RPBE//rev-vdW-DF2 run on the reaction MoOF3* → MoOF2* + F* on Mo(110) precovered with 10.7 O per nm², 1.12 nm² cell (remark: the layer rearranges into a higher form than its reference, and a lower one may exist; an adsorbed state may be short-lived; the layer has a lower arrangement that the search missed) finished: transition-state energy relative to the separately adsorbed products = 1.25 eV